## amorphous 2:1:2 indium-gallium-zinc oxide, In atom (bonded to 5 O and 1 H; to 5 O without the defect; 1.83 Å from the defect) at interstitial H (charge -1; as H on metal; nearest metals Zn at 1.8 Å, In at 1.8 Å, Zn at 3.0 Å, Ga at 3.0 Å and In at 3.0 Å)
r2SCAN results
remark: not checked against measurements; a learned potential made the glass; usually not the lowest form at this charge; includes a lasting rearrangement of the glass; without the cell's charged background, about 0.2 eV higher per unit of positive charge; with the core hole its sign may differ
initial-state In 1s core-level binding energy shift relative to the In average in the defect-free film: -0.39 eV
change in the atom's initial-state In 1s binding energy on introducing the defect: -0.37 eV

## Mo(110) (clean surface), reaction MoCl5 → MoCl4* + Cl* at a full inhibitor layer of benzenethiol (bound by PhSH → C6H5* + S* + ½ H2; 2.0 per nm²), less one molecule per cell,, surface cell area 1.54 nm², p = 10 Pa
transition-state theory on r2SCAN+rVV10 results
remark: not checked against measurements; from a constrained structure, not a true saddle; other bonds change too; the product can fall back, so it assumes a further step that takes 1 s; with estimated vibrations
log10 of the net rate per site in s⁻¹ at 250 °C, ignoring competing reactions: 3.2
log10 of the net rate per site in s⁻¹ at 400 °C, ignoring competing reactions: 2.6
log10 of the net rate per site in s⁻¹ at 550 °C, ignoring competing reactions: 2.1

## methylated amorphous SiO2 (a model of SiOCH), with 2.8 Si-CH3 and 1.4 OH per nm², reaction O-H* + SiMe3(NEt2) → O-SiMe3* + HNEt2 (SiMe3(NEt2) = (diethylamino)trimethylsilane), 1.45 nm² cell
optB88-vdW//r2SCAN+rVV10 results
remark: r2SCAN+rVV10 missed its lab check on barriers; one patch of a glass that a learned potential made; the slab may have a lower form
energy barrier with respect to the adsorbed state: 0.41 eV
apparent barrier (transition state vs. separated reactants): -0.65 eV

## gas-phase reaction Hf(CH3)2Cp2 → HfCp2 + C2H6
ωB97M(2)//PBE0-D3(BJ) results
remark: not checked against measurements; a ground state's spin is unsure
ΔHr(T = 298 K): 227.9 kJ mol⁻¹

## surface reaction MoBr* + H* → Mo* + HBr* on the Si-terminated Mo₅Si₃(110) surface
RPBE//rev-vdW-DF2 results
remark: the saddle is mainly another motion than the bond's breaking; the top lies below the separated reactants or products
Ea relative to separately adsorbed reactants: 2.20 eV

## AlMe2(OiPr) adsorbed on bare monoclinic HfO2(-111), not dissociated, surface concentration 0.76E14 cm-2
ωB97M-V//r2SCAN+rVV10 results
remark: not checked against measurements; counts from the monomer, though the vapour can be largely dimers
binding energy to the surface (negative if bound): -3.61 eV

## wurtzite GaN with Mg on 8.33% of the cation sites and O on 8.33% of the anion sites, stress-free, one quasi-random Ga44Mg4N44O4 cell, single domain
r2SCAN+rVV10 results
e33^clamped-ion: -0.79 C/m²
internal-strain part of the piezoelectric stress constant e33: 1.68 C/m²
clamped-ion C33: 439 GPa

## bare W(110), tetrakis(dimethylamido)titanium adsorbed, 1.13 nm² cell
transition-state theory on r2SCAN+rVV10 results
molecular desorption activation energy from the local Arrhenius slope at 250 °C: 3.81 eV
log10 of the prefactor of molecular desorption in s⁻¹ at 250 °C: 24.0
log10 of the rate coefficient for molecular desorption in s⁻¹ at 150 °C: -21.5
log10 of the rate coefficient for molecular desorption in s⁻¹ at 250 °C: -12.7
log10 of the rate coefficient for molecular desorption in s⁻¹ at 350 °C: -6.9
log10 of the rate coefficient for molecular desorption in s⁻¹ at 450 °C: -2.6

## gas-phase reaction AlH2(EtCp) → AlH2(CH3) + cyclo[C(CH2)CHCHCHCH]
optB88-vdW//PBE0-D3(BJ) results
remark: not checked against measurements
ΔHr(T = 298 K): 138.7 kJ mol⁻¹

## a 3-atom Sb cluster on bare TiN(111), ending in Ti, lowest form found, unreacted with the surface
PBEsol results
remark: the same calculation in r2SCAN+rVV10 missed its lab check; includes a change of the slab's own moment; the slab's magnetism may be an artefact
energy gain per atom on clustering of isolated adatoms (positive if clustering is favorable): 0.06 eV
adatom detachment energy (one atom, final state an isolated adatom): 0.13 eV
cluster binding energy per atom with respect to atoms in vacuum (> 0 if bound): 5.10 eV

## the aqueous cleavage of the In-O bond of In(OH)F(H2O)-OIn(OH)2(H2O) (a cluster model of In2O3) by H3PO4, 3 further explicit waters, etchant at 1 mol/L, a path on which the metal first binds the new group
r2SCAN-D4/SMD//B3LYP-D4 results
remark: this method missed its lab check; the metal has fewer neighbors than in many solids, so may react far more easily than its film; the metal may hold too few waters; ωB97M-V's barriers on metals are below measured ones; forms with a further bridge, which can be much lower, were left out
ΔG‡ at 25 °C (maximum rise in G from the reactants or any prior minimum): 42.6 kJ mol⁻¹
log₁₀(k_TST/s⁻¹) per bond (25 °C, [etchant] = 1 M): 5.3

## Ti(CH3)Cl2 adsorbed on Si/Ti-terminated C54-TiSi2(131) (axes a < b < c)
rev-vdW-DF2 results
d(Ti_ads–Si_surf), shortest: 2.60 Å
shortest bond from adsorbate Ti to surface Ti: 3.10 Å
d(Cl_ads–Ti_surf), shortest: 2.42 Å
Ti–C bond length in the adsorbate: 2.08 Å
r_max(C–H), adsorbate-internal bonds: 1.12 Å
r_max(Ti–Cl), adsorbate-internal bonds: 2.38 Å

## ZrO₂:Ti (Pca2₁, Ti on 12.5% of cation sites), film orientation (111), +2% biaxial strain, Zr₂₈Ti₄O₆₄ simulation cell, one quasi-random structure
r2SCAN+rVV10 results
remark: the polar phase is strongly distorted
effective number of nearest neighbors of Ti: 5.4
average first-shell bond length of Ti: 1.966 Å
effective number of nearest neighbors of Zr: 6.3
average first-shell bond length of Zr: 2.135 Å
effective number of nearest neighbors of O: 3.1
average first-shell bond length of O: 2.109 Å

## reaction CHC* → CH* + C* on N-terminated ε-TaN(10-11)
rev-vdW-DF2 results
remark: this method missed its lab check
activation energy from the adsorbed reactant: 2.40 eV

## wz-Al₀.₆₇Sc₀.₃₃N with a cation-site La concentration of 8.33%, (0001) film with εxx = εyy = -2% in the film plane, one Al₂₈Sc₁₆La₄N₄₈ SQS supercell, all dipoles reversed together via the layered hexagonal structure
r2SCAN results
remark: the same calculation in r2SCAN+rVV10 missed its lab check; real films switch at far lower fields
intrinsic coercive field from the maximum slope of the switching path, forward: 37.9 MV/cm
Ec,int from the path's maximum slope, backward direction: 35.3 MV/cm

## amorphous SiCN:H dielectric whose H atomic fraction is 39% (represented by Si₃₆N₂₂C₂₈H₅₄), one H2 molecule, at the saddle point for passage through one cell's bottleneck, whose centre lies 2.11 Å from the closest atom of the undistorted glass network, closest approach 1.90 Å between H and H
r2SCAN+rVV10 results
remark: the glass is a bond-switching model; what the saddle joins is unconfirmed; the top is approximate, as no saddle converged
sum of the net Bader charges of the molecule's atoms: -0.01 e
guest molecule bond length: 0.744 Å
maximum atomic displacement of the glass: 0.22 Å
strain energy E_strain of the host glass: 0.03 eV